DFT results

Formula & Space group & System & Theory & Remark & Result \\
\hline
MgCdSi2P4 & I-4 & +2.4% biaxial strain in the (001) plane & hybrid DFT (HSE06) & - & calculated smallest valence-to-conduction band gap at the same k-point 1.899 eV; total energy per atom referenced to zero strain 7.042 meV per atom; average in-plane stress (σxx + σyy)/2 (tensile > 0) 2.180 GPa \\
TiAgZn2 & Fm-3m & - & PBEsol+SOC & without LO-TO splitting & highest Γ-point phonon frequency 243 1/cm \\
TiNiCuAl & P-6m2 & - & hybrid DFT (HSE06) & - & density of states within about 0.2 eV of the Fermi energy 0.497 states/eV per atom \\
Sc₂Ru₂Al & Immm & - & DFT-PBEsol & - & formation energy per atom -0.49 eV/atom \\
Cr₂ZnB & P6₃/mmc & - & hybrid DFT (HSE06) & - & incompressibility 175 GPa \\
Ag2MgGeSeTe3 & Cm & - & PET-MAD-S 1.6 (machine-learned potential) & - & Voigt–Reuss–Hill shear modulus 14.15 GPa; polycrystalline Young's modulus (Hill) 38.32 GPa; Poisson's ratio (Voigt–Reuss–Hill average) 0.354; longitudinal acoustic velocity (polycrystalline average) 3.440 km s⁻¹; transverse sound velocity vt of the polycrystalline aggregate 1.633 km s⁻¹; θD^el 175.4 K \\
Sc4GaN5 & Immm & - & DFT-PBEsol & - & incompressibility 213 GPa \\
Ag2HgSnS4 & I-42m & -0.5% uniaxial strain along [001] & DFT (r2SCAN) & - & total energy per atom referenced to zero strain 0.052 meV per atom; tension-positive uniaxial stress -0.138 GPa \\